Computed values

* amorphous multicomponent oxide with In, Ga and Zn cations in a mole ratio of 3:2:1, O atom (bonded to 2 In and 2 Zn; 3.80 Å from the defect) at an O vacancy (charge 0; the missing O was bonded to 2 In, 1 Ga and 1 Zn; nearest metals In at 1.7 Å, Ga at 1.8 Å, Zn at 2.2 Å, In at 2.4 Å and In at 3.4 Å): HSE06 on r2SCAN geometries (remark: such values missed their lab check; a learned potential made the glass) ¹⁷O NMR quadrupolar coupling parameter C_Q -1.81 MHz
* amorphous In-Ga oxide (In:Ga = 2:1), nearest metal to an H on metal at an O vacancy holding two H (charge +2): HSE06 ΔSCF on r2SCAN geometries (remark: not checked against measurements; a learned potential made the glass; some sites include a lasting rearrangement of the glass) Ga 2p binding energy shift scatter (1σ, 5 sites where the selected atom is Ga) 0.25 eV
* zinc-blende SiGe in F-43m, Fe on Si's site, an ordered alloy, charge 0, spin 2, about C3v symmetry, nucleus: Ge with 4 Si at 2.39 to 2.40 Å, 6.06 Å from the atom with the most spin, mean of 6 alike: r2SCAN on HSE06 geometries (remark: a mean over unlike nuclei or directions; the isotropic part lacks core polarization) isotropic ⁷³Ge hyperfine constant -1.59 MHz, ⁷³Ge anisotropic hf coupling A_aniso (A∥ = A_iso + 2A_aniso) -0.28 MHz
* bare zinc-blende ZnS(110), etch step *SH + *SH → *S + H2S(g) (H2S forming from SH and a neighbouring SH; once the site has reacted with 2 HCl), 1.22 nm² cell: RPBE//r2SCAN+rVV10 (remark: not checked against measurements; a higher saddle may lie on the way; a spin crossing wasn't calculated; the initial surface may have a lower form; the path doesn't form the gaseous product; the saddle covers only a later part of the step) activation energy 1.41 eV
* amorphous oxide of In and Zn in the atomic ratio 2:1, O atom (bonded to 2 In and 1 Zn at 1.88 to 2.09 Å), non-defective cell, melt-quench realization 8: r2SCAN with semicore states (remark: such values missed their lab check; a learned potential made the glass) ¹⁷O NMR quadrupolar coupling parameter C_Q 4.10 MHz
* amorphous multicomponent oxide with In, Ga and Zn cations in a mole ratio of 4:1:1, O atom (bonded to 3 In; 3.25 Å from the defect) at an O vacancy with one H 4.2 Å away (charge -1; as H on metal; the missing O was bonded to 1 In and 2 Ga; the metals nearest to the vacant site are Zn at 1.7 Å, In at 1.8 Å, In at 2.3 Å, In at 2.4 Å and Ga at 3.5 Å): DFT-r2SCAN (remark: not checked against measurements; a learned potential made the glass; metals trap two of the electrons, and in HSE06 such forms are almost never as stable as charge +1; without the cell's charged background, about 0.2 eV higher per unit of positive charge; with the core hole its sign may differ) O 1s binding energy shift without final-state effects, relative to the O average in the defect-free film 0.01 eV, initial-state ΔBE(O 1s) vs. the same atom without the defect -0.14 eV
* amorphous oxide of Ga and Zn in the atomic ratio 1:2, O atom (bonded to 4 Zn; 2.93 Å from the defect) at an O vacancy (charge +2; the missing O was bonded to 1 Ga and 3 Zn; nearest metals Zn at 2.3 Å, Zn at 2.4 Å, Zn at 2.7 Å, Ga at 3.0 Å and Ga at 3.5 Å): LAK on r2SCAN geometries (remark: such values missed their lab check; a learned potential made the glass) ¹⁷O NMR quadrupolar coupling parameter C_Q 1.03 MHz
* (0001) surface of GaN with an F : top-Ga ratio of 3 : 4, ligand transfer F* + TiCl4 → Cl* + TiFCl3, which hands Cl to a top Ga atom (originally bonded to 3 N and 3 F), 1.40 nm² supercell: RPBE//r2SCAN+rVV10 (remark: not checked against measurements; other bonds change too; the polar slab has an unscreened field) reaction energy from the most stable bound state found to the separated products 0.88 eV